Computed values

| Crystal | Space group | Functional | Shortest Fe–O bond length [angstrom] | Shortest Te–O bond length [angstrom] | Shortest K–O bond length [angstrom] |
|---|---|---|---|---|---|
| K2FeTeO6 | R-3m | r2SCAN+U | 1.91 | 1.91 | 2.71 |